Simulation summary

At the PET-OMat-S (machine-learned potential) level, a (001) slab of ullmannite (NiSbS) (11.7 Å film) shows a surface energy γ of 0.4 J/m².
At the r²SCAN level, the (001) surface of rock-salt PbTe [Fm-3m] (19.7 Å film) (remark: doubtful: it includes the strain energy of another functional's geometry) shows a surface energy γ of 0.2 J/m².
At the optB86b-vdW level, a (11-20) slab of Ba2OS [R-3m] (6.2 Å film) (remark: doubtful: it includes the strain energy of another functional's geometry) shows a surface energy γ of 0.8 J/m².
According to LDA, a (100) slab of TaW5 [P2/m] (8.2 Å film) has a surface energy γ of 4.1 J/m².
According to LDA, a (11-20) slab of TaNbC2 [P-6m2] (7.3 Å film) has a surface energy γ of 2.7 J/m².
According to GGA-PBEsol, a (100) slab of In3P2As [I4/mmm] (7.8 Å film) has a surface energy γ of 0.6 J/m².
At the revPBE level, the (11-20) surface of LuCoTeSe [P3m1] (5.6 Å film) (remark: doubtful: it includes the strain energy of another functional's geometry) shows a surface energy γ of 0.7 J/m².
According to PW91, a (100) slab of K4IrO4 [I4/m] (11.7 Å film) (remark: doubtful: it includes the strain energy of another functional's geometry) has a surface energy γ of 0.6 J/m².
According to LDA, a (001) slab of monoclinic HfO2 (5.2 Å film) (remark: doubtful: it includes the strain energy of another functional's geometry) has a surface energy γ of 1.7 J/m².
At the PBE+D3(BJ) level, a (11-20) slab of Cu2AlGaO4 [P-3m1] (4.4 Å film) (remark: doubtful: it includes the strain energy of another functional's geometry) shows a surface energy γ of 1.7 J/m².
According to GGA-PBE, the (100) surface of Ni3Sb [Pmmn] (4.3 Å film) has a surface energy γ of 1.1 J/m².
According to GGA-PBEsol, a (10-10) slab of BiPd [P63/mmc] (14.7 Å film) has a surface energy γ of 0.8 J/m².
At the GGA-PBE level, a (001) slab of TaB [Fm-3m] (4.6 Å film) shows a surface energy γ of 2.4 J/m².
According to GGA-PBE, a (100) slab of PtNiSi2 [Pmn21] (3.5 Å film) has a surface energy γ of 1.5 J/m².
According to PBE+D3(BJ), a (110) slab of MgLiBi [F-43m] (6.9 Å film) (remark: doubtful: it includes the strain energy of another functional's geometry) has a surface energy γ of 0.7 J/m².
At the r²SCAN+rVV10 level, the (10-10) surface of Ni6AuCu2Sn3 [P-3m1] (7.3 Å film) (remark: doubtful: it includes the strain energy of another functional's geometry) shows a surface energy γ of 1.6 J/m².